First-principles data

Within PBE0-D3(BJ)//ωB97X-D3(BJ), the dissociative attachment of a free electron to RuCl2(CO)3 (gas phase, products RuCl(CO)3⁻ and Cl) (remark: not checked against measurements) is found to have a reaction threshold energy from thermochemistry at 0 K of 0.20 eV.
the gas-phase dissociative ionization e⁻ + GeCl3(OSiMe3) → GeCl2(OSiMe3)⁺ + Cl + 2 e⁻ was studied in r²SCAN-D4//ωB97X-D3(BJ) (remark: not checked against measurements), where its reaction threshold energy from thermochemistry at 0 K equals 11.63 eV.
Within r²SCAN-D4//ωB97X-D3(BJ), the appearance of I⁺ from gaseous AsO2I under electron impact (co-products: AsO2 + 2 e⁻) (remark: not checked against measurements) is found to have a reaction threshold energy from thermochemistry at 0 K of 11.92 eV.
Within r²SCAN-D4//ωB97X-D3(BJ), the gas-phase dissociative ionization e⁻ + ReO3F → ReO2F⁺ + O + 2 e⁻ (remark: not checked against measurements) is found to have a reaction threshold energy from thermochemistry at 0 K of 16.32 eV.
the gas-phase ion-pair process e⁻ + Cr(PF3)2 → Cr(PF3)⁺ + PF3⁻ + e⁻ was studied in PBE0-D3(BJ)//ωB97X-D3(BJ) (remark: not checked against measurements), where its reaction threshold energy from thermochemistry at 0 K equals 6.68 eV.
Within PBE0-D3(BJ)//ωB97X-D3(BJ), the gas-phase dissociative electron attachment e⁻ + SiCl2(NCMe) → SiCl2⁻ + MeCN (NCMe: acetonitrile) (remark: not checked against measurements) is found to have a reaction threshold energy from thermochemistry at 0 K of -0.79 eV.
the gas-phase ion-pair formation e⁻ + MoOCl(NEt2) → MoCl(NEt2)⁺ (rearranged) + O⁻ + e⁻ was studied in B2GP-PLYP-D3(BJ)//ωB97X-D3(BJ) (remark: not checked against measurements; a ground state's spin is unsure), where its reaction threshold energy from thermochemistry at 0 K equals 12.00 eV.
Within PBE0-D3(BJ)//ωB97X-D3(BJ), the gas-phase ion-pair formation e⁻ + CI → C⁺ + I⁻ + e⁻ (remark: not checked against measurements) is found to have a reaction threshold energy from thermochemistry at 0 K of 11.41 eV.
the gas-phase dissociative electron attachment e⁻ + NbF2Cl2 → NbFCl2⁻ + F was studied in ωB97M-V//ωB97X-D3(BJ) (remark: not checked against measurements), where its reaction threshold energy from thermochemistry at 0 K equals 3.80 eV.
dissociative attachment of an electron to an isolated ZrH3(SH) molecule to give atomic hydrogen and the rearranged anion ZrH2(SH)⁻ was studied in ωB97M-V//ωB97X-D3(BJ) (remark: not checked against measurements), where its reaction threshold energy from thermochemistry at 0 K equals -0.08 eV.
the gas-phase dissociative ionization e⁻ + IrCp(NMe3) → Ir(NMe3) + Cp⁺ + 2 e⁻ was studied in PBE0-D3(BJ)//ωB97X-D3(BJ) (remark: not checked against measurements), where its reaction threshold energy from thermochemistry at 0 K equals 11.74 eV.
dissociative electron capture by gaseous CFCl2I to give CFClI + Cl⁻ was studied in r²SCAN-D4//ωB97X-D3(BJ) (remark: not checked against measurements), where its reaction threshold energy from thermochemistry at 0 K equals -0.59 eV.
Within CCSD(T)//ωB97X-D3(BJ), the appearance of I⁺ from gaseous MgClI under electron impact (co-products: MgCl + 2 e⁻) (remark: not checked against measurements) is found to have a reaction threshold energy from thermochemistry at 0 K of 13.62 eV.
the formation of the WH2F2⁺/F⁻ ion pair in electron collisions with free WH2F3 molecules was studied in CCSD(T)//ωB97X-D3(BJ) (remark: not checked against measurements), where its reaction threshold energy from thermochemistry at 0 K equals 9.66 eV.
dissociative electron capture by gaseous TaOF2 to give TaF2 + O⁻ was studied in ωB97M-V//ωB97X-D3(BJ) (remark: not checked against measurements; a ground state's spin is unsure), where its reaction threshold energy from thermochemistry at 0 K equals 6.47 eV.
electron-impact cracking of SiHFBr2 gas to SiHFBr⁺ + Br + 2e⁻ was studied in CCSD(T)//ωB97X-D3(BJ) (remark: not checked against measurements), where its reaction threshold energy from thermochemistry at 0 K equals 11.94 eV.
Within PBE0-D3(BJ)//ωB97X-D3(BJ), the gas-phase dissociative ionization e⁻ + CF3CHFCF3 → i-C3F7 + H⁺ + 2 e⁻ (parent molecule: 1,1,1,2,3,3,3-heptafluoropropane) is found to have a reaction threshold energy from thermochemistry at 0 K of 17.77 eV.
the dissociative attachment of a free electron to WO2H2 (gas phase, products W(O)H2⁻ and O) was studied in r²SCAN-D4//ωB97X-D3(BJ) (remark: not checked against measurements; a ground state's spin is unsure), where its reaction threshold energy from thermochemistry at 0 K equals 6.42 eV.
Within B2GP-PLYP-D3(BJ)//ωB97X-D3(BJ), the gas-phase dissociative ionization e⁻ + C6H5Cl → Ph + Cl⁺ + 2 e⁻ (parent molecule: chlorobenzene) (remark: this method's mean absolute error is over its lab check's limit) is found to have a reaction threshold energy from thermochemistry at 0 K of 17.02 eV.
Within B2GP-PLYP-D3(BJ)//ωB97X-D3(BJ), the gas-phase dissociative electron attachment e⁻ + CdF → Cd + F⁻ (remark: not checked against measurements) is found to have a reaction threshold energy from thermochemistry at 0 K of -0.90 eV.
the gas-phase dissociative ionization e⁻ + SnH2(OMe) → SnH2 + OCH3⁺ (rearranged) + 2 e⁻ was studied in r²SCAN-D4//ωB97X-D3(BJ) (remark: not checked against measurements), where its reaction threshold energy from thermochemistry at 0 K equals 9.64 eV.
Within r²SCAN-D4//ωB97X-D3(BJ), the gas-phase dissociative electron attachment e⁻ + SiF3(NEtMe) → SiF2(NEtMe) + F⁻ (remark: not checked against measurements) is found to have a reaction threshold energy from thermochemistry at 0 K of 3.51 eV.
the appearance of Cl⁺ from gaseous GeCl3(OSiH3) under electron impact (co-products: GeCl2(OSiH3) + 2 e⁻) was studied in ωB97M-V//ωB97X-D3(BJ) (remark: not checked against measurements), where its reaction threshold energy from thermochemistry at 0 K equals 16.86 eV.
Within CCSD(T)//ωB97X-D3(BJ), dissociative electron capture by gaseous SnFI3 to give SnFI2 + I⁻ (remark: not checked against measurements) is found to have a reaction threshold energy from thermochemistry at 0 K of -0.62 eV.